α-cristobalite SiO2(101) surface with 4.9 single silanols/nm², etch step (*NH)2(*O)SiF + HF(g) → (*NH)2SiF2 + *OH (HF breaking the Si-O back bond; NH in place of two of the site's O neighbours), 1.63 nm² cell
functional: r2SCAN+rVV10
theoretical Eg of the thin slab before reaction, surface states included: 5.85 eV
theoretical thin-slab bandgap (transition state, surface states included): 5.70 eV
theoretical band gap of the thin slab with adsorbed products, including surface states: 5.81 eV

otherwise Cl-covered Si(001)-2×1, reaction SiH2Br2(g) → SiH2Br* + Br* (dissociative adsorption) at the two atoms of one dimer (bare Si and bare Si), 2.36 nm² cell
functional: HSE06-D3(BJ)//r2SCAN+rVV10
remark: its k-points omit Γ, so the gap may be too wide
theoretical thin-slab Eg including surface states prior to reaction: 1.56 eV
highest occupied orbital energy E_HOMO of the unreacted slab (vacuum level at zero): -6.31 eV
position of the initial slab's lowest empty electronic state relative to E_vac: -4.75 eV
theoretical electronic gap of the thin slab model with its surface states in the TS structure: 1.99 eV
theoretical thin-slab band gap including surface states with the products adsorbed: 2.29 eV

H-terminated Ge(110) (one H per surface Ge atom), etch step (*Ge)(*GeH)2GeF + H2O(g) → (*Ge)(*GeH)GeF(OH) + *GeH2 (H2O breaking the Ge-Ge chain bond), 1.36 nm² cell
functional: r2SCAN+rVV10
remark: its k-points omit Γ, so the gap may be too wide
theoretical Eg of the thin slab before reaction, surface states included: 2.13 eV
theoretical thin-slab bandgap (transition state, surface states included): 2.00 eV
theoretical band gap of the thin slab with adsorbed products, including surface states: 2.06 eV

non-crystalline Si3N4 with surface concentrations [NH2] = 4.3 nm⁻² and [NH] = 4.3 nm⁻², etch step (*N)3SiF + HF(g) → (*N)2SiF2 + *NH (HF breaking the Si-N back bond), at the Si that starts bonded to F at 1.60, N at 1.73, N at 1.76 and N at 1.78 Å, whose 1.78 Å bond breaks, 1.16 nm² cell
functional: HSE06-D3(BJ)//r2SCAN+rVV10
remark: one patch of a glass that a learned potential made; one site of one small amorphous model; the surface is metastable, as it has a lower form
theoretical Eg of the thin slab before reaction, surface states included: 4.57 eV
slab valence band maximum (VBM) including surface states, relative to vacuum, before reaction: -5.57 eV
lowest unoccupied orbital energy of the initial slab on the absolute vacuum scale: -1.00 eV
theoretical thin-slab bandgap (transition state, surface states included): 4.75 eV

hydroxylated monoclinic ZrO2(-111), with 2.3 terminal OH, 2.3 bridging OH and 2.3 H2O per nm², etch step *Zr + *OH + HF(g) → *Zr-F + H2O(g) (HF turning OH into H2O), 1.33 nm² cell
functional: HSE06-D3(BJ)//r2SCAN+rVV10
theoretical Eg of the thin slab before reaction, surface states included: 5.58 eV
slab valence band maximum (VBM) including surface states, relative to vacuum, before reaction: -7.37 eV
lowest unoccupied orbital energy of the initial slab on the absolute vacuum scale: -1.79 eV
theoretical E_LUMO − E_HOMO of the reacted thin slab (surface states counted, any gas product removed): 5.56 eV
highest occupied energy level of the slab relative to vacuum after the reaction step and removal of any gaseous product: -7.39 eV
vacuum-aligned lowest unoccupied level of the product slab, free of gaseous products: -1.84 eV

H/Si0.5Ge0.5(100)-(2×1) at a coverage of one H on each dimer atom, etch step (*Ge)(*GeH)(*Si)SiH + F2(g) → (*GeH)(*Si)SiHF + *GeF (F2 breaking the Si-Ge back bond), at the Si that starts bonded to H at 1.49, Si at 2.36, Ge at 2.40 and Ge at 2.45 Å, whose 2.40 Å bond breaks, 1.22 nm² cell
functional: HSE06-D3(BJ)//r2SCAN+rVV10
remark: its k-points omit Γ, so the gap may be too wide; one random arrangement of the alloy
theoretical Eg of the thin slab before reaction, surface states included: 2.07 eV
slab valence band maximum (VBM) including surface states, relative to vacuum, before reaction: -5.26 eV
lowest unoccupied orbital energy of the initial slab on the absolute vacuum scale: -3.19 eV
theoretical E_LUMO − E_HOMO of the reacted thin slab (surface states counted, any gas product removed): 2.21 eV
highest occupied energy level of the slab relative to vacuum after the reaction step and removal of any gaseous product: -5.61 eV
vacuum-aligned lowest unoccupied level of the product slab, free of gaseous products: -3.40 eV

pristine (0001) facet of α-Al2O3, etch step (*Br)2(*O)3AlBr → the surface without it + AlBr3(g) (AlBr3 leaving; once the site has reacted with 3 HBr), 1.37 nm² cell
functional: HSE06-D3(BJ)//r2SCAN+rVV10
remark: other bonds change too
theoretical E_LUMO − E_HOMO of the reacted thin slab (surface states counted, any gas product removed): 5.03 eV
highest occupied energy level of the slab relative to vacuum after the reaction step and removal of any gaseous product: -6.59 eV
vacuum-aligned lowest unoccupied level of the product slab, free of gaseous products: -1.57 eV

slab of AlN(10-10) with one NH2 adsorbed at each top-layer Al site and one H at each top-layer N site, etch step *Al + *NH2 + HF(g) + HF(g) → *Al-F + HF(g) + NH3(g) (HF turning NH2 into NH3, with a second HF as the proton's relay), 0.93 nm² cell
functional: HSE06-D3(BJ)//r2SCAN+rVV10
remark: the saddle covers only a later part of the step
theoretical thin-slab bandgap (transition state, surface states included): 4.76 eV

H-terminated Si(001)-(2×1) under −3.0% biaxial strain, neutral Sb atom on Si's site, 2.22 nm² cell
functional: r2SCAN+rVV10
remark: a state is metallic, and so sensitive to the k-mesh; its k-points omit Γ, so the gap may be too wide
theoretical gap of the thin slab with its surface states (with Sb in the top atomic layer): 0.02 eV
theoretical gap of the thin slab with its surface states (with Sb in the second atomic layer): 0.03 eV
theoretical gap of the thin slab with its surface states (with Sb in the third atomic layer (between the dimer rows)): 0.02 eV
theoretical gap of the thin slab with its surface states (with Sb in the third atomic layer (under a dimer row)): 0.02 eV
theoretical gap of the thin slab with its surface states (with Sb in the fourth atomic layer (between the dimer rows)): 0.02 eV
theoretical gap of the thin slab with its surface states (with Sb in the fourth atomic layer (under a dimer row)): 0.02 eV

clean InP(110), reaction H2S(g) → SH* + H* (dissociative adsorption; SH goes to the In atom and H to the P atom) at two bonded surface atoms (bare In and bare P), 1.47 nm² cell
functional: r2SCAN+rVV10
remark: its k-points omit Γ, so the gap may be too wide
theoretical thin-slab Eg including surface states prior to reaction: 1.96 eV
theoretical electronic gap of the thin slab model with its surface states in the TS structure: 2.00 eV
theoretical thin-slab band gap including surface states with the products adsorbed: 1.98 eV

hydroxylated MgO(111), with 13.1 bridging OH per nm², etch step *Mg + *OH + HCl(g) → *Mg-Cl + H2O(g) (HCl turning OH into H2O), 0.91 nm² cell
functional: HSE06-D3(BJ)//r2SCAN+rVV10
theoretical Eg of the thin slab before reaction, surface states included: 3.80 eV
slab valence band maximum (VBM) including surface states, relative to vacuum, before reaction: -4.52 eV
lowest unoccupied orbital energy of the initial slab on the absolute vacuum scale: -0.72 eV
theoretical E_LUMO − E_HOMO of the reacted thin slab (surface states counted, any gas product removed): 3.87 eV
highest occupied energy level of the slab relative to vacuum after the reaction step and removal of any gaseous product: -5.47 eV
vacuum-aligned lowest unoccupied level of the product slab, free of gaseous products: -1.61 eV

H-covered AlN(0001), neutral Ga atom on Al's site, H on three top atoms in four, 1.00 nm² cell
functional: HSE06-D3(BJ)//r2SCAN+rVV10
remark: its k-points omit Γ, so the gap may be too wide
theoretical gap of the thin slab with its surface states (with Ga in the top atomic layer (a covered site)): 4.88 eV
highest occupied level of the slab (with Ga in the top atomic layer (a covered site), relative to vacuum): -8.57 eV
lowest unoccupied level of the slab (with Ga in the top atomic layer (a covered site), relative to vacuum): -3.69 eV
theoretical gap of the thin slab with its surface states (with Ga in the top atomic layer (a threefold site)): 4.47 eV
highest occupied level of the slab (with Ga in the top atomic layer (a threefold site), relative to vacuum): -8.65 eV
lowest unoccupied level of the slab (with Ga in the top atomic layer (a threefold site), relative to vacuum): -4.18 eV